Calculated properties

Crystal  Method  Result
Fm-3m Au(111) on Fd-3m C(111)  r2SCAN+rVV10  shortest distance across 2.24 Å; interface dipole 0.137 eV
hexagonal NbN(10-11) on top of MnSe(100)  r2SCAN+rVV10  shortest distance across 2.15 Å; interface dipole -0.343 eV
FePt(101) on top of KPrTe2(0001)  r2SCAN+rVV10  shortest distance across 3.28 Å; interface dipole 2.39 eV
Nb2B3(010) on top of MgF2(100), coincidence cell 2  r2SCAN+rVV10  shortest distance across 2.28 Å; interface dipole -0.178 eV
Os(10-10) on top of LiH(100)  r2SCAN+rVV10  shortest distance across 1.75 Å; interface dipole 3.08 eV
I41/amd TbPO4(110) on Fd-3m Si(111), fit 2  r2SCAN+rVV10  shortest distance across 1.83 Å
Ta2AlC(0001) on top of BAs(110)  r2SCAN+rVV10  shortest distance across 2.26 Å; interface dipole 0.331 eV
BaCl2(100) on top of Si(111)  r2SCAN+rVV10  shortest distance across 2.24 Å
bcc W(111) on top of ThO2(111)  r2SCAN+rVV10  shortest distance across 2.02 Å; interface dipole 1.76 eV
I4/mcm W5Si3(110) on R-3c Al2O3(01-12), fit 2  r2SCAN+rVV10  shortest distance across 1.85 Å; interface dipole 0.834 eV
YMg(100) on top of AgLaOS(102)  r2SCAN+rVV10  shortest distance across 2.20 Å; interface dipole 0.0529 eV
MoC(10-11) on top of Sb2S3(100)  r2SCAN+rVV10  shortest distance across 2.20 Å; interface dipole -0.891 eV
Ru(0001) on top of Ca3PN(100), coincidence cell 3  r2SCAN+rVV10  shortest distance across 2.08 Å; interface dipole 2.37 eV
CuAl2(211) on top of BaSb2O6(10-11)  r2SCAN+rVV10  shortest distance across 1.74 Å; interface dipole -0.319 eV
ZrTe(10-11) on top of ZnSiO3(010)  r2SCAN+rVV10  shortest distance across 1.97 Å; interface dipole -0.195 eV
Hf(0001) on top of cubic GeTe(111)  r2SCAN+rVV10  shortest distance across 2.73 Å; interface dipole 0.554 eV